r²SCAN gives Pt8PdAu3 (C2/m) a density of states within about 0.4 eV of the Fermi level of 1.157 states/eV per atom, a shear modulus (Hill average) of 45.67 GPa, a Young's modulus (Hill average) of 128.4 GPa, a highest zone-centre vibration of the computed cell of 189.5 cm⁻¹, an energy of mixing from Pt2Pd and Pt2Au in the I4/mmm structure of -2.618 meV/atom and a Poisson's ratio (Hill average) of 0.406.

BEEF-vdW predicts that MgNi3Sc4 (Im-3m) has a density of states within about 0.4 eV of the Fermi level of 0.747 states/eV per atom, a shear modulus (Hill average) of 45.04 GPa, a Young's modulus (Hill average) of 114.7 GPa, a highest zone-centre vibration of the computed cell of 368.8 cm⁻¹, an energy of mixing from MgSc and NiSc in the Pm-3m structure of 92.41 meV/atom and a Poisson's ratio (Hill average) of 0.274.

AM05 predicts that FeIr3 (P63/mmc) (remark: not the ground state) has a density of states within about 0.4 eV of the Fermi level of 1.137 states/eV per atom, a spin polarisation near the Fermi level of 38.44 % and a largest spin moment on one atom of 2.606 μB.

optB88-vdW gives cadmium monoxide (Fm-3m) a density of states within about 0.4 eV of the Fermi level of 0.321 states/eV per atom.

BEEF-vdW predicts that ZrSc3Mo6Cr2 (R3m) has a density of states within about 0.4 eV of the Fermi level of 1.053 states/eV per atom.

r²SCAN predicts that Ca2YSe3 (C2/m) has a density of states within about 0.4 eV of the Fermi level of 0.248 states/eV per atom and a highest zone-centre vibration of the computed cell of 243.4 cm⁻¹.

revTPSS predicts that TiRh3 (R-3m) has a density of states within about 0.4 eV of the Fermi level of 0.873 states/eV per atom.

N12 predicts that Ca6MgCd3InGa (I4mm) has a density of states within about 0.4 eV of the Fermi level of 0.617 states/eV per atom.